hybrid DFT (HSE06) run on TaNbN2 (space group P321), neutral N vacancy (next to 3 Nb and 2 Ta), 36-atom cell finished: mean density of states in a window of roughly ±0.4 eV centred on E_F = 0.159 states/eV per atom
DFT (PBEsol) run on Ca2AgIn (space group #51) (remark: without LO-TO splitting) finished: maximum zone-center phonon frequency (no LO-TO splitting) = 200 cm^-1